According to MACE-MPA-0+D3(BJ) (machine-learned potential), rhombohedral KGaC2O6 (space group No. 148) has an elastic tensor component C44 of 19.92 GPa, a polycrystalline Poisson's ratio ν (Hill average) of 0.287, a polycrystalline longitudinal elastic wave velocity v_l of 5.653 km s⁻¹, a speed of sound (shear waves, polycrystal) of 3.087 km s⁻¹ and a Debye temperature (elastic) of 446.3 K. According to SevenNet-0 (machine-learned potential), trigonal Ta4V5 (space group No. 164) has an elastic tensor component C44 of 39.37 GPa, a polycrystalline Poisson's ratio ν (Hill average) of 0.407, a polycrystalline longitudinal elastic wave velocity v_l of 4.686 km s⁻¹, a speed of sound (shear waves, polycrystal) of 1.856 km s⁻¹ and a Debye temperature (elastic) of 249.9 K. According to LDA, Cu3Au-type VIr3 (pressurized to 2 GPa) has an elastic tensor component C44 of 304.4 GPa, a polycrystalline Poisson's ratio ν (Hill average) of 0.230, a polycrystalline longitudinal elastic wave velocity v_l of 6.068 km s⁻¹, a speed of sound (shear waves, polycrystal) of 3.596 km s⁻¹ and a Debye temperature (elastic) of 499.8 K. According to MACE-MPA-0 (machine-learned potential), tetragonal Ti4CoRh (space group No. 123) has an elastic tensor component C44 of 54.49 GPa, a polycrystalline Poisson's ratio ν (Hill average) of 0.361, a polycrystalline longitudinal elastic wave velocity v_l of 6.173 km s⁻¹, a speed of sound (shear waves, polycrystal) of 2.875 km s⁻¹ and a Debye temperature (elastic) of 391.9 K. According to EAM (force field), tetragonal Fe2Co3Cu3 (space group No. 115) has an elastic tensor component C44 of 89.94 GPa, a polycrystalline Poisson's ratio ν (Hill average) of 0.329, a polycrystalline longitudinal elastic wave velocity v_l of 4.763 km s⁻¹, a speed of sound (shear waves, polycrystal) of 2.407 km s⁻¹ and a Debye temperature (elastic) of 355.1 K. According to PET-MAD-S 1.6 (machine-learned potential), rhombohedral Mg3Zn4Se7 (space group No. 160) has an elastic tensor component C44 of 18.58 GPa, a polycrystalline Poisson's ratio ν (Hill average) of 0.312, a polycrystalline longitudinal elastic wave velocity v_l of 4.413 km s⁻¹, a speed of sound (shear waves, polycrystal) of 2.309 km s⁻¹ and a Debye temperature (elastic) of 265.8 K. At the PET-OMAD-S (machine-learned potential) level, hexagonal AgZrPd2 (space group No. 194) shows an elastic tensor component C44 of 20.98 GPa, a polycrystalline Poisson's ratio ν (Hill average) of 0.401, a polycrystalline longitudinal elastic wave velocity v_l of 4.467 km s⁻¹, a speed of sound (shear waves, polycrystal) of 1.815 km s⁻¹ and a Debye temperature (elastic) of 235.7 K. According to PET-OMat-S (machine-learned potential), tetragonal CaPt2ZnSn (space group No. 129) has an elastic tensor component C44 of 26.22 GPa, a polycrystalline Poisson's ratio ν (Hill average) of 0.410, a polycrystalline longitudinal elastic wave velocity v_l of 3.361 km s⁻¹, a speed of sound (shear waves, polycrystal) of 1.315 km s⁻¹ and a Debye temperature (elastic) of 161.5 K. At the PET-OMat-S (machine-learned potential) level, rhombohedral Zn2SbFe3O8 (space group No. 166) shows an elastic tensor component C44 of 57.46 GPa, a polycrystalline Poisson's ratio ν (Hill average) of 0.302, a polycrystalline longitudinal elastic wave velocity v_l of 6.278 km s⁻¹, a speed of sound (shear waves, polycrystal) of 3.345 km s⁻¹ and a Debye temperature (elastic) of 489.7 K. According to PET-OMat-S (machine-learned potential), tetragonal K2NiH4 (space group No. 139) has an elastic tensor component C44 of 4.62 GPa, a polycrystalline Poisson's ratio ν (Hill average) of 0.296, a polycrystalline longitudinal elastic wave velocity v_l of 3.591 km s⁻¹, a speed of sound (shear waves, polycrystal) of 1.933 km s⁻¹ and a Debye temperature (elastic) of 247.4 K. At the PET-OMat-S+D3(BJ) (machine-learned potential) level, trigonal MgCdZn4Te6 (space group No. 156) shows an elastic tensor component C44 of 13.76 GPa, a polycrystalline Poisson's ratio ν (Hill average) of 0.327, a polycrystalline longitudinal elastic wave velocity v_l of 3.512 km s⁻¹, a speed of sound (shear waves, polycrystal) of 1.782 km s⁻¹ and a Debye temperature (elastic) of 191.3 K. At the r²SCAN level, tetragonal CoAu4Ni2Cu (space group No. 99) (remark: doubtful) shows an elastic tensor component C44 of 77.06 GPa, a polycrystalline Poisson's ratio ν (Hill average) of 0.400, a polycrystalline longitudinal elastic wave velocity v_l of 3.733 km s⁻¹, a speed of sound (shear waves, polycrystal) of 1.522 km s⁻¹ and a Debye temperature (elastic) of 211.4 K. According to PBEsol, NbRuIr2 (space group P4/mmm) (remark: doubtful: differences from other cells or methods may come from unequal k-meshes, smearings or other settings) has an elastic tensor component C44 of 253.7 GPa. At the SevenNet-0 (machine-learned potential) level, TiVInC (space group P63mc) shows an elastic tensor component C44 of 53.21 GPa, a polycrystalline Poisson's ratio ν (Hill average) of 0.331, a polycrystalline longitudinal elastic wave velocity v_l of 5.597 km s⁻¹, a speed of sound (shear waves, polycrystal) of 2.815 km s⁻¹ and a Debye temperature (elastic) of 388.7 K. At the PET-OMat-S (machine-learned potential) level, hexagonal SrAuAs (space group No. 194) (lattice parameters set to SrAuP values) shows an elastic tensor component C44 of 31.24 GPa, a polycrystalline Poisson's ratio ν (Hill average) of 0.294, a polycrystalline longitudinal elastic wave velocity v_l of 3.857 km s⁻¹, a speed of sound (shear waves, polycrystal) of 2.085 km s⁻¹ and a Debye temperature (elastic) of 241.4 K. At the SevenNet-0 (machine-learned potential) level, tetragonal Co3CuNi4 (space group No. 123) shows an elastic tensor component C44 of 78.67 GPa, a polycrystalline Poisson's ratio ν (Hill average) of 0.366, a polycrystalline longitudinal elastic wave velocity v_l of 5.526 km s⁻¹, a speed of sound (shear waves, polycrystal) of 2.538 km s⁻¹ and a Debye temperature (elastic) of 380.9 K. At the SevenNet-0 (machine-learned potential) level, Nb3GaC2 (space group P63/mmc) shows an elastic tensor component C44 of 69.06 GPa, a polycrystalline Poisson's ratio ν (Hill average) of 0.347, a polycrystalline longitudinal elastic wave velocity v_l of 6.036 km s⁻¹, a speed of sound (shear waves, polycrystal) of 2.921 km s⁻¹ and a Debye temperature (elastic) of 408.5 K. According to PET-OMat-S (machine-learned potential), tetragonal Au4Ni (space group No. 139) has an elastic tensor component C44 of 33.70 GPa, a polycrystalline Poisson's ratio ν (Hill average) of 0.429, a polycrystalline longitudinal elastic wave velocity v_l of 3.181 km s⁻¹, a speed of sound (shear waves, polycrystal) of 1.119 km s⁻¹ and a Debye temperature (elastic) of 148.9 K. According to SevenNet-0 (machine-learned potential), hexagonal ZrNi2Ge (space group No. 194) has an elastic tensor component C44 of 40.95 GPa, a polycrystalline Poisson's ratio ν (Hill average) of 0.371, a polycrystalline longitudinal elastic wave velocity v_l of 5.098 km s⁻¹, a speed of sound (shear waves, polycrystal) of 2.306 km s⁻¹ and a Debye temperature (elastic) of 316.9 K. According to PET-OMat-S (machine-learned potential), trigonal NbMoSiC3 (space group No. 156) has an elastic tensor component C44 of 51.49 GPa, a polycrystalline Poisson's ratio ν (Hill average) of 0.358, a polycrystalline longitudinal elastic wave velocity v_l of 7.073 km s⁻¹, a speed of sound (shear waves, polycrystal) of 3.322 km s⁻¹ and a Debye temperature (elastic) of 477.3 K. At the SevenNet-l3i5 (machine-learned potential) level, rhombohedral VSi3C4 (space group No. 160) shows an elastic tensor component C44 of 50.06 GPa, a polycrystalline Poisson's ratio ν (Hill average) of 0.332, a polycrystalline longitudinal elastic wave velocity v_l of 9.280 km s⁻¹, a speed of sound (shear waves, polycrystal) of 4.659 km s⁻¹ and a Debye temperature (elastic) of 706.0 K. At the PET-MAD-S 1.6 (machine-learned potential) level, rhombohedral PbSi7C3Ge5 (space group No. 160) shows an elastic tensor component C44 of 44.75 GPa, a polycrystalline Poisson's ratio ν (Hill average) of 0.267, a polycrystalline longitudinal elastic wave velocity v_l of 5.921 km s⁻¹, a speed of sound (shear waves, polycrystal) of 3.337 km s⁻¹ and a Debye temperature (elastic) of 421.2 K. According to PET-OMat-S (machine-learned potential), trigonal Hg5MgS3Se3 (space group No. 156) has an elastic tensor component C44 of 13.31 GPa, a polycrystalline Poisson's ratio ν (Hill average) of 0.349, a polycrystalline longitudinal elastic wave velocity v_l of 3.116 km s⁻¹, a speed of sound (shear waves, polycrystal) of 1.501 km s⁻¹ and a Debye temperature (elastic) of 165.0 K. At the PET-OMAD-S (machine-learned potential) level, tetragonal Ag2CdGeTe4 (space group No. 121) shows an elastic tensor component C44 of 21.16 GPa, a polycrystalline Poisson's ratio ν (Hill average) of 0.345, a polycrystalline longitudinal elastic wave velocity v_l of 3.302 km s⁻¹, a speed of sound (shear waves, polycrystal) of 1.605 km s⁻¹ and a Debye temperature (elastic) of 170.2 K.